Calculated properties

DFT-r2SCAN run on (001)-oriented VWHg surface [P4/nmm] finished: specific surface energy = 0.6 J/m²